Simulation summary

MoTe16Se7O56 [Cm] | HSE06+D3 | theoretical density: 4.94 g/cm³ | formation energy with respect to competing phases: 29 meV per atom
ZnGa [Cmcm], interstitial Ar | r2SCAN | change in cell volume induced by one extra argon atom: 109.3 Å³ | change in total magnetization of the cell upon insertion of one Ar atom: 0.00 μB